DFT results

1. NbRbS3 (010) (Cmc21), d_slab = 12.2 Å: HSE06 electron affinity χ 4.5 eV
2. CrNa3O4 (100) (I-42m), d_slab = 5.0 Å: HSE06 electron affinity χ 1.5 eV
3. Ag2O3 (disilver trioxide) (Fdd2), (110) face, d_slab = 16.2 Å: PBEsol electron affinity χ 6.1 eV
4. In2CuAgS4 (100) (I-42m), d_slab = 11.3 Å: r²SCAN electron affinity χ 5.4 eV
5. SC16 gallium(III) arsenide (001), d_slab = 3.5 Å: WC electron affinity χ 3.7 eV; vs experiment: GaAs (F-43m): electron affinity = 4.07 eV (300 K)
6. Zn2HgS3 (11-20) (P3m1), d_slab = 5.8 Å: HISS electron affinity χ 3.6 eV
7. β-arsenic(III) telluride (R-3m), 2D sheet, 1-layer: MVS electron affinity χ 4.0 eV
8. KNaTeBr6 (P312), (11-20) surface, 14.7 Å film: EV93 electron affinity χ 4.5 eV
9. Mo4WS10 (Cm), 2D sheet, 2-layer slab: HSE06+D3(BJ) (remark: doubtful) electron affinity χ 4.2 eV
10. Tl5Br4I (I4/mmm), (110) surface, 6.6 Å film: HSE06 electron affinity χ 2.1 eV
11. MgSbSe2Br, thin (110)-oriented layer, ~11 Å thick, indexed on the ordered crystal's axes, outermost Br replaced by I: mBEEF electron affinity χ 4.3 eV
12. TaRhO4 (001) (P2/c), d_slab = 5.1 Å: r²SCAN+rVV10 electron affinity χ 5.4 eV